Computed values

Task: estimate the hybrid DFT (HSE06) result for the (Sb(Si) + Vac(Si)) complex in diamond cubic silicon (charge 0, spin 1/2, about Cs symmetry, nucleus: Si with 3 Si at 2.34 to 2.35 Å, with the most spin) (remark: the ground state is unsure; the isotropic part lacks core polarization).
Answer: principal ²⁹Si hyperfine value (smallest in size) -255 MHz, principal ²⁹Si hyperfine value (middle in size) -256 MHz and principal ²⁹Si hyperfine value (largest in size) -423 MHz

Q: What does transition-state theory on r2SCAN+rVV10 give for a rhodium adatom on tungsten (110) (remark: this method missed its lab check on barriers)?
A: The rate per path of hopping in the easiest direction (25 °C) is 0.17 s⁻¹, the rate per path of hopping in the easiest direction (100 °C) is 68 s⁻¹, the rate per path of hopping in the easiest direction (250 °C) is 63000 s⁻¹ and the rate per path of hopping in the easiest direction (400 °C) is 2.8e+06 s⁻¹.

Q: What does RPBE//r2SCAN+rVV10 give for the reaction NH3(g) → N(surface) + 3/2 H2(g) on initially bare Mo(110), after adsorbing 4.8 N per nm² (0.84 nm² cell) (remark: r2SCAN+rVV10 missed its lab check)?
A: The mean reaction energy (from zero up to this coverage) is -0.62 eV.

Task: estimate the DFT (r2SCAN) result for an Ag(Si) center in cubic cobalt monosilicide (CoSi) in P2_13, #198 (remark: not checked against measurements; it's magnetic in only some functionals).
Answer: formation energy relative to that of Ag's most stable site (extreme Co-rich limit, where a native defect costs no energy) 0.00 eV, formation energy relative to that of Ag's most stable site (extreme Si-rich limit, where a native defect costs no energy) 1.75 eV and formation energy relative to that of Ag's most stable site (chemical potentials midway between their two extremes) 0.08 eV